Computed values

Compound, Space group, Case, Method, Remark, Result, observed
ThNi3Pt2, P6/mmm, -, DFT (r2SCAN), -, net moment 0.19 μB per atom, -
sodium iodide NaI, "P6₃/mmc, no. 194", -, DFT (PBE), -, density 2.94 g/cm³; energy above competing phases 26 meV/atom; cohesive energy 2.45 eV/atom, "NaI (Fm-3m): density 3.67 g/cm³ (nominal density), cohesive energy 518 kJ/mol, or 2.68 eV per atom (heats of formation)"
lutetium copper molybdenum oxide LuCuMo₂O₈, "P-1, no. 2", -, DFT (r2SCAN), -, volume 12.4 Å³ per atom, -
titanium vanadium hydride Ti₂VH₇, "Cmcm, no. 63", -, DFT (r2SCAN), -, calculated band gap 0.00 eV, -
sodium magnesium germanide Na₂MgGe₅, "P1, no. 1", -, DFT (r2SCAN), -, density 4.05 g/cm³; cohesive energy 2.98 eV/atom; states at Fermi level 0.037 per eV per atom, -
β-ZrNBr, -, -, hybrid DFT (HSE06), -, calculated least direct gap 3.07 eV, -
Dy4Te3S4, C2/m, -, DFT (r2SCAN), 4f levels left out, calculated band gap 1.20 eV, -
Li-Mg-Zr compound LiMg₂₄Zr₄, "I-43m, no. 217", -, DFT (r2SCAN), -, net moment 0.00 μB per atom, -
Zr-Co-Be compound ZrCo₂Be₂, "I4/mmm, no. 139", -, DFT (r2SCAN), -, largest atomic moment 1.48 μB; magnetisation 0.00 T; size of the spin polarisation at Fermi level 0.0 %; lead of parallel spins over the best other order -21 meV per magnetic atom, -
KMgO₆(O₂), "I-4c2, no. 120", -, DFT (r2SCAN), -, energy of formation -0.66 eV per atom, -
NaLa2PS2, P-3m1, compare: mixture, PBE against the same mixture, -, energy in PBE above the mixture of its competing phases 3 meV per atom, -
FeIr, P4/mmm, -, DFT (PBE), -, net moment 0.00 μB per atom, -
cesium telluride Cs₂Te, "Fm-3m, no. 225", -, DFT (r2SCAN), -, calculated least direct gap 2.60 eV, Cs2Te (Pnma): band gap 3.3 eV
half-Heusler ZrIrSb, -, -, DFT (r2SCAN), -, volume 21.1 Å³ per atom, -
calcium lutetium oxide Ca₂Lu₂O₅, "R-3m, no. 166", -, "r2SCAN+U, at the excited state's structure", -, depth of Eu²⁺'s 5d level below the conduction band 0.69 eV, -
La4Si2Bi, I-42d, substrate: Si(001), DFT (r2SCAN), -, strain at the best simple match to Si(001) 12.0 %; strain at the best match to Si(001) that keeps its symmetry 19.3 %; strain at the best simple match to Si(001) that keeps its symmetry 19.3 %; smallest cell that fits Si(001) within 2% 222 Å², -